formula	symmetry	case	theory	remark	result
Sc2PdAl8	P4/mmm	(112) surface	LDA	-	E_surf 1.53 J/m^2
NbSe2Cl2	P-1, No. 2	substitutional Ti on the Se site (Ti_Se)	the study of a defect (r2SCAN+rVV10, against HSE06's band edges)	-	formation energy of the defect with the Fermi level at mid-gap, under growth conditions that favour it 3.49 eV
Mg2CdZn2Se5	C2	-	r2SCAN+rVV10	-	cell volume per atom 25.0 Å³/atom
Ga5As3Se3	Pmm2, No. 25	-	r2SCAN	-	formation energy -0.56 eV atom⁻¹
Bi4Pd3Ce3	I-43d, No. 220	-	r2SCAN+rVV10	the magnetic order is undecided	net spin moment 0.08 μB/atom
LiBiBr4	P2/c	-	r2SCAN	-	net spin moment 0.00 μB/atom
CuAg2PTe4 (101) surface	I-4, No. 82	-	r2SCAN+rVV10	-	E_surf 0.39 J/m^2
Ag16Cd7SnSi8S32	Cm	-	HSEsol	-	formation energy -0.56 eV atom⁻¹